Calculated properties

When Cu3 P1 S1 Se3 (Cm) is calculated with M06-2X, the calculated widest gap near the Fermi level is 3.678 eV and the calculated gap between filled and empty levels is 3.678 eV.

We ran B1WC on Ba3CaTa2O9 (barium calcium tantalate) (P-3m1) and found that its calculated widest gap near the Fermi level is 4.706 eV and its calculated gap between filled and empty levels is 4.706 eV.